First-principles data

Formula & Case & Method & Remark & Result \\
\hline
free-standing rutile (P42/mnm) TiO$_2$(110) slab with 6 cation layers & 2×1 cell, bare, doped with 2 Sc for Ti and 1 O vacancy per 38 Å² cell, dopants in the middle layers & one-shot HSE06 on r²SCAN+rVV10 orbitals and geometries & not checked against measurements & solution energy (taking up bixbyite Sc2O3 and giving off rutile TiO2) 1.023 eV per Sc \\
a free-standing (101) film of 6 cation layers cut from tetragonal (P42/nmc) ZrO2 & indexed on a 3.6 × 3.6 × 5.2 Å cell, bare, doped with 2 Sc for Zr and 1 O vacancy per 45 Å² cell, dopants in the outermost cation layer & LDA on r²SCAN+rVV10 geometries & not checked against measurements & solution energy (taking up bixbyite Sc2O3 and giving off monoclinic ZrO2) 0.072 eV per Sc; change on doping in the vacuum-level step (face near the dopants minus far face) -0.21 eV \\